Calculated properties

PdNaCsO₂ [C2/m] by mBEEF -> conduction-band effective mass 0.73 m_0